crystal & symmetry & functional & formation energy per atom [eV atom⁻¹] \\
\hline
Li$_2$VF$_6$ & P2/m, no. 10 & r2SCAN & -3.17 \\
BeZnSi2As4 & Pc & HSE06 & -0.27 \\
Fe$_4$Ni$_{18}$AlB$_6$ & Imm2, no. 44 & r2SCAN & -0.24 \\
LaLu$_2$O$_3$N & Pnma, no. 62 & r2SCAN & -3.21 \\
Cs$_2$GaTaSe$_4$S & C2, no. 5 & r2SCAN+rVV10 & -1.20 \\
La3In2Al3O12 & Ia-3d & r2SCAN & -3.14 \\
Nd2Mn2O7 & Fd-3m & r2SCAN & -2.79 \\
LaPtAl & Pnma, no. 62 & r2SCAN & -1.13 \\
BaAgCuSiSe4 & I-4 & HSEsol & -0.93 \\
Pt$_2$GaSi$_3$ & R3m, no. 160 & r2SCAN & -0.52 \\
Ca$_8$Au$_3$Si$_{12}$ & Amm2, no. 38 & r2SCAN & -0.62 \\
La$_7$O$_6$(O$_2$)$_5$ & C2/m, no. 12 & r2SCAN & -2.81 \\